Calculated properties

Within r2SCAN+rVV10, Fe on W's site beside O on Se's site in free-standing monolayer 2H-WSe2 is found to have a stable charge state at midgap Fermi level of 0.00 e. Nb on Mo's site beside O on Te's site in free-standing monolayer 2H-MoTe2 was studied in r2SCAN+rVV10, where its stable charge state at midgap Fermi level equals -1 e.